wurtzite GaN (#186), vacancy–Sn defect pair (V(Ga)–Sn(Ga)), charge +1, spin 3/2, about Cs symmetry, nucleus: N with 3 Ga at 1.93 to 1.94 Å, with the most spin, mean of 2 alike; PBEsol on HSE06 geometries (remark: the ground state is unsure); a_iso(¹⁴N): 8.25 MHz; axial part b of the ¹⁴N hyperfine interaction (A∥ = a_iso + 2b): 10.5 MHz; quadrupolar coupling constant C_Q for nitrogen-14: 2.93 MHz; Voronoi spin population of the atom: 0.710 electrons
wurtzite AlN (#186), Pt incorporated on the Al sublattice (Pt(Al)), charge -1, spin 1, about Cs symmetry, nucleus: N with 3 Al at 1.82 to 1.85 Å and 1 Pt at 2.17 Å, 2.17 Å from the atom with the most spin, mean of 2 alike; PBEsol on HSE06 geometries; a_iso(¹⁴N): 6.76 MHz; axial part b of the ¹⁴N hyperfine interaction (A∥ = a_iso + 2b): 3.85 MHz; quadrupolar coupling constant C_Q for nitrogen-14: 2.21 MHz; Voronoi spin population of the atom: 0.185 electrons
h-BN (P63/mmc), C on N's site next to Mg on B's site, at the measured lattice, charge +1, spin 1/2, about Cs symmetry, nucleus: N with 2 B at 1.44 Å and 1 Mg at 2.01 Å, with the most spin, mean of 2 alike; DFT-HSE06; a_iso(¹⁴N): 51.0 MHz; axial part b of the ¹⁴N hyperfine interaction (A∥ = a_iso + 2b): 24.6 MHz; quadrupolar coupling constant C_Q for nitrogen-14: 2.63 MHz; nuclear quadrupole coupling asymmetry η: 0.45; Voronoi spin population of the atom: 0.477 electrons; s contribution to the site's PAW-sphere spin magnetisation: 0.024 electrons
β-N4Si3, Ge–B defect pair (Ge(Si)–B(Si)), charge 0, spin 1/2, about Cs symmetry, nucleus: N with 3 Si at 1.74 to 1.75 Å, 2.81 Å from the atom with the most spin, mean of 2 alike; PBEsol on HSE06 geometries; a_iso(¹⁴N): 3.69 MHz; axial part b of the ¹⁴N hyperfine interaction (A∥ = a_iso + 2b): 4.70 MHz; quadrupolar coupling constant C_Q for nitrogen-14: -1.39 MHz; Voronoi spin population of the atom: 0.089 electrons